Formula, Case, Functional, Remark, ΔE_rxn [eV]
an O vacancy near the interface of SiO2 on Si(001), "0.0 Å into the Si from interface 1, total charge 0, reaction: Si-Si + NH3 → Si-NH2 + H-Si", r2SCAN, one path at one site in one model; the bonds that change differ from those named; may include a change elsewhere in the stack; not checked against measurements, 0.58